formula & case & method & remark & nickel 2p3/2 core-electron binding energy shift (ΔCEBE) from the same level in the substrate [eV] \\
\hline
pristine NiSi(010) in the Pnma setting with b as the smallest lattice parameter & surface Ni atom (bonded to 4 Si, and to 2 C of the adsorbate; 0.3 Å above the adsorbate-free surface's top heavy atom) beside intact adsorbed pyrrole, coverage 0.89 per nm² & RPBE ΔSCF on r²SCAN+rVV10 geometries & its lab check passed, but had no case like this; the thin slab distorts; the surface is metastable, as it has a lower form & -0.47 \\